Calculated properties

Task: estimate the r²SCAN result for an aluminum-on-magnesium substitution (Al_Mg) in MgPd4In3 [I4/mmm] (1 in every 4 substituted) (remark: doubtful).
Answer: substitution energy E_sub 0.01 eV

Task: estimate the SevenNet-0 (machine-learned potential) result for Cr3Ni3C2N2 [Cm].
Answer: mean atomic volume 8.9 Å3/atom

Task: estimate the r²SCAN result for Fe2SiGe7As3P5 [P1].
Answer: absorption edge at α = 10 μm⁻¹ 1.790 eV, R(589 nm) 47.48 %, real refractive index (589 nm) 5.243, absorption index k at 589 nm 0.976, real refractive index (193 nm) 1.436 and absorption index k at 193 nm 3.012

Q: What does PBEsol+DMFT give for CoAg [P-3m1]?
A: The maximum PM-phase persistent d-shell moment is 1.537 Bohr magnetons and the max. instantaneous d moment is 1.846 Bohr magnetons.

Task: estimate the PBEsol result for Ag12AlGa5 [P-62m].
Answer: D(E) averaged from about 0.4 eV below to about 0.4 eV above EF 0.301 states/eV per atom and ΔH_mix relative to Ag2Al (P-62m) and Ag2Ga (P-62m) -1.175 meV/atom

Task: estimate the HISS result for Mg2Ga2S5 [P-3m1].
Answer: effective mass of electrons 0.25 m_0

Q: What does PBEsol+SOC give for VH4O2I2 [C2/m]?
A: The magnetization M is 0.33 Bohr magnetons per atom.

Task: estimate the r²SCAN result for a magnesium-on-scandium substitution (Mg_Sc) in ScRhPt2 [P4/mmm] (1 in every 8 substituted).
Answer: lattice parameter a 3.921 angstrom, unit cell dimension c 3.987 angstrom, avg. dopant–NN distance (12 neighbors) 2.776 angstrom and relative change in mean atomic volume -0.449 %

Q: What does rMS-RPBEl give for the (110) surface of BaAg2SiSe2Te2 [Fmm2] (slab thickness = 10.9 Å)?
A: The calculated band gap Eg is 1.51 eV.

Q: What does HSE06 give for a neutral hydrogen interstitial (H_i) in CdSn7O8 [Pmm2] (32-atom supercell)?
A: The D(E) averaged from about 0.4 eV below to about 0.4 eV above EF is 0.067 states/eV per atom.

Task: estimate the HISS result for Zn6S5Te [C2].
Answer: effective mass of electrons 0.20 m_0

Q: What does optB86b-vdW give for a lead-on-gallium substitution (Pb_Ga) (next to 3 As and 1 P) in Ga2AlPAs2 [C2] (1 in every 12 substituted) (remark: doubtful: it includes the strain energy of another functional's geometry)?
A: The substitution energy E_sub is 1.94 eV.

Task: estimate the r²SCAN result for KAu2PSe4 [I222].
Answer: lattice parameter a 6.442 angstrom, lattice parameter b 8.277 angstrom, unit cell dimension c 8.548 angstrom, volumetric mass density 5.683 g/cc, average nearest-neighbour interatomic distance 2.447 angstrom and mean nearest-neighbour (NN) distance of phosphorus for a coordination number of 4 2.242 angstrom

Task: estimate the BEEF-vdW result for BaSrMgHgN [Pmmm].
Answer: D(E) averaged from about 0.4 eV below to about 0.4 eV above EF 0.645 states/eV per atom

Task: estimate the r²SCAN result for a thin (010)-oriented layer of Sc3In2Se6 (thickness t ≈ 12 Å (ordered-cell indices)).
Answer: calculated band gap Eg 0.00 eV

Task: estimate the r²SCAN result for Zn2Hg3Se2Te3 [Cm].
Answer: mean atomic volume 30.0 Å3/atom

Q: What does HSE06 give for Zr3Ti3GaSb2 [P-62m]?
A: The incompressibility is 127 GPa.

Q: What does r²SCAN give for a gallium-on-indium substitution (Ga_In) (site 2 of 2) in Sc12ZrIn3 [P4/mmm] (1 in every 6 substituted)?
A: The substitution energy E_sub is 0.15 eV.

Q: What does r²SCAN give for BaSrZn2SiSn [P3m1]?
A: The D(E) averaged from about 0.2 eV below to about 0.2 eV above EF is 0.234 states/eV per atom.

Task: estimate the PBEsol result for BeCdSe2 [I-42d].
Answer: hole conductivity effective mass (directional harmonic mean) 0.355 m_0

Q: What does PBEsol give for TlNi3O6 [C2/m]?
A: The formation enthalpy is -0.83 eV atom⁻¹.

Q: What does HSE06 give for neutral niobium on the aluminum site (Nb_Al) in Nb2RhAl3 [P6_3/mmc] (36-atom supercell)?
A: The D(E) averaged from about 0.4 eV below to about 0.4 eV above EF is 0.446 states/eV per atom.

Task: estimate the r²SCAN result for the (001) surface of BaIrIn2 [Cmcm] (4.0 Å film).
Answer: surface energy γ 0.85 J m-2

Q: What does rMS-RPBEl give for the (110) surface of Y2PtIn [P4/mmm] (slab thickness = 5.0 Å) (remark: doubtful: it includes the strain energy of another functional's geometry)?
A: The surface energy γ is 0.90 J m-2.

Q: What does PBEsol give for a phosphorus-on-sulfur substitution (P_S) in a sheet of NbS2 (1 in every 24 substituted)?
A: The D(E) averaged from about 0.4 eV below to about 0.4 eV above EF is 0.495 states/eV per atom.

Q: What does HSE06 give for Mn2TiSe4 [Cm]?
A: The calculated band gap Eg is 0.00 eV.

Q: What does PBEsol give for a neutral Li-on-Pb antisite (site 1 of 2) in LiFePb2O6 [R3] (40-atom cell, from the pure elements)?
A: The defect formation enthalpy ΔHf is -0.24 eV.

Task: estimate the SevenNet-0+D3(BJ) (machine-learned potential) result for Y2BiCu3O6 [C2/m].
Answer: Hill shear modulus 19.95 GPa, Young's modulus (Voigt–Reuss–Hill average) 56.56 GPa, highest zone-center phonon frequency of the computed cell 684.6 cm⁻¹, ΔH_mix relative to YCuO2 (R-3m) and BiCuO2 (R-3m) -3.573 meV/atom, ν_VRH 0.418 and longitudinal sound velocity vl (polycrystalline) 4.923 km s⁻¹

Task: estimate the evGW0@r²SCAN result for ordered CdS0.5Se0.5 [Pmm2].
Answer: calculated largest energy gap near the Fermi level 1.463 eV and calculated E_LUMO − E_HOMO 1.463 eV

Q: What does HSE06 give for the (110) surface of BaSr2CrF8 [P-1] (7.1 Å film)?
A: The magnetization M is 0.33 Bohr magnetons per atom.

Task: estimate the r²SCAN+rVV10 result for the (110) surface of Hf5MoFe4 [P4/mmm] (slab thickness = 8.8 Å).
Answer: calculated band gap Eg 0.00 eV

Q: What does rVV10 give for an arsenic-on-tellurium substitution (As_Te) in InGaSTe [P-6m2] (1 in every 8 substituted)?
A: The substitution energy E_sub is 0.62 eV.